DFT results

With HSE06+D3, we obtain for Cu7Ga11S20 [P222] a calculated VBM–CBM gap of 1.74 eV. With DFT (PBEsol), we obtain for SrEuTi2O5 [P4/mmm] a PBEsol (∂P/∂T)_V at 300 K of 4.82 MPa/K and a mismatch of mean α_L(300–1000 K) with 11 × 10⁻⁶ K⁻¹ (DFT-PBEsol) of 2.1 ppm/K. Calculations on Li2HgCl4 [I-42m, No. 121] with r2SCAN meta-GGA yield an electronic dielectric constant of 2.98. Calculations on Nb5Pt3 [C2, No. 5] with DFT (PBE) yield a crystal density of 12.71 g/cm³, an energy relative to the most stable decomposition products of 53 meV/atom, a cohesive energy (E_coh) of 6.92 eV/atom and a density of states at the Fermi energy of 0.84 per eV per atom. Calculations on NaTaWB6 [R3m, No. 160] with r2SCAN meta-GGA yield a r2SCAN square-wire resistivity ρ (w = 8 nm, T = 300 K) of 47.9 μΩ·cm. Calculations on willemite (Zn2SiO4) with r2SCAN meta-GGA (remark: without LO-TO splitting) yield a highest-frequency Γ mode without LO–TO splitting of 976 1/cm. Calculations on Ca2GaH2 [I4/mmm, No. 139] with r2SCAN+rVV10 yield a formation energy of -0.54 eV/atom. With r2SCAN meta-GGA, we obtain for CaPd [Cmcm, No. 63] a crystal density of 5.25 g/cm³, an energy relative to the most stable decomposition products of -10 meV/atom, a cohesive energy (E_coh) of 3.76 eV/atom and a density of states at the Fermi energy of 0.30 per eV per atom. Calculations on KSbBr4 [C2/c] with r2SCAN+rVV10 yield a formation energy of -1.11 eV/atom. Calculations on tetragonal BaC2 with HSE06 hybrid DFT yield a calculated direct gap E_g^dir of 3.48 eV, a crystal density of 3.88 g/cm³ and an energy relative to the most stable decomposition products of 106 meV/atom. When BaC2 (I4/mmm) is measured, the density is 3.9 g/cm³ (X-ray density). Calculations on Li4Pd2SiAs [P-4m2, No. 115] with r2SCAN meta-GGA yield a calculated VBM–CBM gap of 0.00 eV. Calculations on Re3Pt [P6_3/mmc, No. 194] with DFT (PBE) yield a formation energy of -0.24 eV/atom. With r2SCAN meta-GGA, we obtain for NaSnP [P6_3mc, No. 186] a crystal density of 3.74 g/cm³ and a cohesive energy (E_coh) of 2.97 eV/atom. Calculations on LiLaS2 [R-3m, No. 166] with r2SCAN+rVV10 yield a static dielectric constant of 22.2. With HSE06+D3, we obtain for Mg2PoBr2 [R-3m, No. 166] a calculated direct gap E_g^dir of 1.74 eV and a crystal density of 5.25 g/cm³. With r2SCAN meta-GGA, we obtain for CsGaSBr2 [Pca2_1, No. 29] a magnetization M of 0.00 μB/atom.